Simulation summary

rutile TiO2, (111) film at -2% biaxial strain, space group Cm, the ideal rutile cell's axes a ≤ b, single domain at 0 K and fixed strain / PBEsol (remark: the same calculation in r2SCAN+rVV10 missed its lab check; functionals disagree on whether it's polar; seems to include a switch that may be irreversible; the cell is polar, so this may be a frozen ferroelectric's response; its symmetry isn't settled; undoped rutile TiO2 comes out much too soft) / relative permittivity normal to the film between −1 and +1 MV/cm: 326 / out-of-plane ΔP at 1 MV/cm (stiffer polarity): 18.50 μC/cm² / energy-storage density W at 1 MV/cm normal to the film in the stiffer sense: 7.18 J/cm³
TiO2 (anatase, 8 f.u.) with Sr on 1 of the Ti sites and F on 2 of the O sites, lowest arrangement found, stress-free, space group P-42m, the ideal anatase cell's axes a ≤ b, single domain at 0 K and fixed strain / PBEsol (remark: the same calculation in r2SCAN+rVV10 missed its lab check) / relative permittivity εr in the b direction from the D–E chord between ±1 MV/cm: 47.5 / induced polarization ΔP along b at E = 1 MV/cm: 4.12 μC/cm² / energy-storage density W at E = 1 MV/cm (E ∥ b): 2.03 J/cm³
Zr-doped CaTiO3 perovskite (7 Zr replacing Ti per 8 f.u.), one quasi-random cell, stress-free, space group P-1, pseudocubic axes a ≤ b ≤ c, single domain at 0 K and fixed strain / LDA (remark: not checked against measurements; r2SCAN+rVV10 overestimates undoped CaTiO3's permittivity) / relative permittivity εr in the a direction from the D–E chord between ±1 MV/cm: 68.6 / polarization change ΔP along a under an applied field of 1 MV/cm: 5.99 μC/cm² / Wst (1 MV/cm, E ∥ a): 2.87 J/cm³
TiO2:Hf (rutile, 1 Hf_Ti in 8 f.u.), (110) film at +2% biaxial strain, space group Cm, the ideal rutile cell's axes a ≤ b, single domain at 0 K and fixed strain / PBEsol (remark: the same calculation in r2SCAN+rVV10 missed its lab check; functionals disagree on whether it's polar; for one orientation of the dopants; the cell is polar, so this may be a frozen ferroelectric's response; undoped rutile TiO2 comes out much too soft) / relative permittivity normal to the film between −1 and +1 MV/cm: 93.7 / out-of-plane induced polarization at 1 MV/cm: 8.21 μC/cm² / stored energy density U (E = 1 MV/cm, out of plane): 4.04 J/cm³
rutile cell of 8 TiO2 formula units with 2 Ti replaced with Ga and 1 O atom removed, lowest arrangement found, (110) film clamped to the lattice of MoO2, space group P1, the ideal rutile cell's axes a ≤ b, single domain at 0 K and fixed strain / PBEsol (remark: the same calculation in r2SCAN+rVV10 missed its lab check; for one orientation of the dopants; the cell is polar, so this may be a frozen ferroelectric's response; undoped rutile TiO2 comes out much too soft) / relative permittivity normal to the film between −1 and +1 MV/cm: 36.7 / out-of-plane ΔP at 1 MV/cm (stiffer polarity): 3.15 μC/cm² / energy-storage density W at 1 MV/cm normal to the film in the stiffer sense: 1.58 J/cm³
SrTiO3 perovskite (2 Sc_Ti + 1 O vacancy per 8 f.u.), lowest arrangement found, stress-free, space group P1, pseudocubic axes a ≤ b ≤ c, single domain at 0 K and fixed strain / r2SCAN+rVV10 with PBEsol's Born charges and ε∞ (remark: this method missed its lab check; seems to include a switch that may be irreversible; the cell is polar, so this may be a frozen ferroelectric's response; omits the quantum motion that keeps real SrTiO3 non-polar) / relative permittivity εr in the b direction from the D–E chord between ±1 MV/cm: 153 / induced dipole moment per unit volume along b at 1 MV/cm (dielectrically stiffer sense): 7.58 μC/cm² / stored energy density ∫E dP from 0 to 1 MV/cm along b, on the stiffer side of the P–E curve: 3.06 J/cm³ / field-induced polarization at 1 MV/cm along b in the softer sense: 19.32 μC/cm² / ESD at 1 MV/cm along b (softer bias polarity): 3.05 J/cm³
TiO2 (anatase, 8 f.u.) with La on 2 of the Ti sites and F on 2 of the O sites, lowest arrangement found, stress-free, space group P-1, the ideal anatase cell's axes a ≤ b, single domain at 0 K and fixed strain / r2SCAN+rVV10 with PBEsol's Born charges and ε∞ (remark: this method missed its lab check; the anatase cell is partly reconstructed) / relative permittivity εr in the b direction from the D–E chord between ±1 MV/cm: 57.2 / induced polarization ΔP along b at E = 1 MV/cm: 4.98 μC/cm² / energy-storage density W at E = 1 MV/cm (E ∥ b): 2.45 J/cm³
Ruddlesden-Popper Sr3Ti2O7 with 1 Ti replaced by Zr per 2 formula units, stress-free, space group C2, the ideal Ruddlesden-Popper cell's axes a ≤ b, single domain at 0 K and fixed strain / r2SCAN+rVV10 with PBEsol's Born charges and ε∞ (remark: this method missed its lab check; the cell is polar, so this may be a frozen ferroelectric's response) / relative permittivity εr in the b direction from the D–E chord between ±1 MV/cm: 106 / induced polarization ΔP along b at E = 1 MV/cm: 9.31 μC/cm² / energy-storage density W at E = 1 MV/cm (E ∥ b): 3.73 J/cm³